DFT results

crystal  symmetry  case  theory  result
KBaBiWO6  F-43m  -  GGA-PBEsol  formation energy -2.2 eV/atom
tetragonal V2MoMn  P4/mmm, tetragonal  -  HSE  calculated band gap 0.0 eV
cubic NbRu2In  Fm-3m, cubic  -  MACE-MPA-0 (machine-learned potential)  formation energy -0.3 eV/atom
tetragonal Li2HgCl4  I-42m, tetragonal  external pressure of 0.5 GPa  HSE  calculated Eg^dir 4.284 eV